Within PBEsol + Landauer transport, Mg replacing Ni at a (110) twin boundary in NiSi (MnP-type) (with 2.94 solute atoms per square nanometre) (remark: the same calculation in r2SCAN missed its lab check on pure metals' clean boundaries; the solute changed the boundary's structure; may not be converged) is found to have a segregation-induced change in GB specific resistance of 0.050 fΩ m², a specific resistance of 1.19 fΩ m², a mean electron reflection probability of 42.4 % and a Landauer conductance divided by cross-sectional area of 0.3552 ×10¹⁵ S/m².

Cu in the Σ = 5 (310) symmetric tilt boundary of fcc Al, tilt axis [001] (interstitial solute, areal density 3.96 nm⁻²) was studied in LAK + Landauer transport (remark: the same calculation in r2SCAN missed its lab check on pure metals' clean boundaries; may not be converged), where its segregation-induced change in GB specific resistance equals 0.086 fΩ m², its specific resistance equals 0.436 fΩ m², its mean electron reflection probability equals 38.1 % and its Landauer conductance divided by cross-sectional area equals 0.8733 ×10¹⁵ S/m².

S at the asymmetric 70° grain boundary (10 -6 -4 1)/(8 -6 -2 -9) in hcp Ru (lowest arrangement found, 3.97 solute atoms per nm²) was studied in PBEsol + Landauer transport (remark: the same calculation in r2SCAN missed its lab check on pure metals' clean boundaries; the solute changed the boundary's structure; a lower structure may exist), where its segregation-induced change in GB specific resistance equals 0.089 fΩ m², its specific resistance equals 0.851 fΩ m², its mean electron reflectance with the (10 6̄ 4̄ 1) grain as the incident side equals 54.5 %, its mean electron reflectance with the (8 6̄ 2̄ 9̄) grain as the incident side equals 60.0 % and its Landauer conductance divided by cross-sectional area equals 0.6720 ×10¹⁵ S/m².

Within PBEsol + Landauer transport, Ni impurity at the bcc Mo Σ5 (310)[001] symmetric tilt GB (occupying Mo lattice sites, 6.37 solutes per nm²) (remark: the same calculation in r2SCAN missed its lab check on pure metals' clean boundaries; the solute changed the boundary's structure) is found to have a segregation-induced change in GB specific resistance of 0.223 fΩ m², a specific resistance of 0.859 fΩ m², a mean electron reflection probability of 52.1 % and a Landauer conductance divided by cross-sectional area of 0.6065 ×10¹⁵ S/m².

Within PBEsol + Landauer transport, B solutes at the symmetric Σ11 (113)[11̄0] tilt boundary in fcc Rh (interstitial solute, areal density 2.78 nm⁻²) (remark: the same calculation in r2SCAN missed its lab check on pure metals' clean boundaries; may not be converged) is found to have a segregation-induced change in GB specific resistance of 0.027 fΩ m², a specific resistance of 0.229 fΩ m², a mean electron reflection probability of 34.9 % and a Landauer conductance divided by cross-sectional area of 1.526 ×10¹⁵ S/m².

Within r2SCAN + Landauer transport, C at the Σ7 (321)[-111] symmetric tilt grain boundary in fcc Cu (interstitial, 4.18 solute atoms per nm²) (remark: this method missed its lab check on pure metals' clean boundaries; may not be converged) is found to have a segregation-induced change in GB specific resistance of 0.386 fΩ m², a specific resistance of 0.543 fΩ m², a mean electron reflection probability of 38.3 % and a Landauer conductance divided by cross-sectional area of 0.7053 ×10¹⁵ S/m².

Within LAK + Landauer transport, S substituting for Si at the (011) twin boundary in C54 TiSi2 (3.53 solute atoms per nm², with a the shortest axis and c the longest) (remark: the same calculation in r2SCAN missed its lab check on pure metals' clean boundaries; the solute hardly binds there; the solute's site lies off the boundary plane; may not be converged) is found to have a segregation-induced change in GB specific resistance of 0.582 fΩ m², a specific resistance of 1.40 fΩ m², a mean electron reflection probability of 46.2 % and a Landauer conductance divided by cross-sectional area of 0.3310 ×10¹⁵ S/m².

the H interstitial at the Σ5 (310)[001] symmetric tilt GB of L12 Al₃Sc (with 0.95 solute atoms per square nanometre) was studied in PBEsol + Landauer transport (remark: the same calculation in r2SCAN missed its lab check on pure metals' clean boundaries; may not be converged), where its segregation-induced change in GB specific resistance equals 0.060 fΩ m², its specific resistance equals 1.82 fΩ m², its mean electron reflection probability equals 51.4 % and its Landauer conductance divided by cross-sectional area equals 0.2825 ×10¹⁵ S/m².

Within LAK + Landauer transport, asymmetric coincidence-site-lattice GB in bcc W, Σ = 75, 52.2°, (3 4̄ 0)/(2 1̄1 10), with C interstitial (MLFF-screened site, rank 17 out of 135 counting from the most stable, areal solute concentration 0.66 atoms/nm²) (remark: the same calculation in r2SCAN missed its lab check on pure metals' clean boundaries) is found to have a segregation-induced change in GB specific resistance of -0.038 fΩ m², a specific resistance of 1.97 fΩ m², a mean electron reflectance with the (3 4̄ 0) grain as the incident side of 58.3 %, a mean electron reflectance with the (2 1̄1 10) grain as the incident side of 58.1 % and a Landauer conductance divided by cross-sectional area of 0.2960 ×10¹⁵ S/m².

Cl substituting for Al at the Σ5 (310)[001] symmetric tilt grain boundary in CsCl-type RuAl (3.55 solute atoms per nm²) was studied in PBEsol + Landauer transport (remark: the same calculation in r2SCAN missed its lab check on pure metals' clean boundaries; the functionals differ widely on the added resistance), where its segregation-induced change in GB specific resistance equals 0.040 fΩ m², its specific resistance equals 2.27 fΩ m², its mean electron reflection probability equals 74.9 % and its Landauer conductance divided by cross-sectional area equals 0.3294 ×10¹⁵ S/m².

S_Al at the Σ5(210)[001] STGB in NiAl (CsCl structure) (with 5.45 solute atoms per square nanometre) was studied in PBEsol + Landauer transport (remark: the same calculation in r2SCAN missed its lab check on pure metals' clean boundaries; may not be converged), where its segregation-induced change in GB specific resistance equals 0.151 fΩ m², its specific resistance equals 0.934 fΩ m², its mean electron reflection probability equals 48.8 % and its Landauer conductance divided by cross-sectional area equals 0.5231 ×10¹⁵ S/m².

Mo substituting for Si at the asymmetric 60° grain boundary (-9 3 4)/(-5 -1 20) in C11b MoSi2 (areal antisite concentration of 6.63 nm⁻², lowest-energy geometry obtained) was studied in LAK + Landauer transport (remark: the same calculation in r2SCAN missed its lab check on pure metals' clean boundaries; includes any change in the boundary's own structure; a lower structure may exist; sensitive to the cell, as the crystal has few channels; may not be converged), where its segregation-induced change in GB specific resistance equals 22.5 fΩ m².

C solutes at the symmetric Σ11 (113)[11̄0] tilt boundary in fcc Ir (interstitial solute, areal density 2.72 nm⁻²) was studied in PBEsol + Landauer transport (remark: the same calculation in r2SCAN missed its lab check on pure metals' clean boundaries), where its segregation-induced change in GB specific resistance equals 0.062 fΩ m², its specific resistance equals 0.343 fΩ m², its mean electron reflection probability equals 41.2 % and its Landauer conductance divided by cross-sectional area equals 1.203 ×10¹⁵ S/m².